Calculated properties

## nickel selenide NiSe2 [I4_1/amd], (001) face, 9.7 Å slab
HISS results
work function: 5.48 eV

## Sn2Zr4CN [P-3m1], (11-20) face, 8.3 Å slab
r2SCAN meta-GGA results
work function: 3.44 eV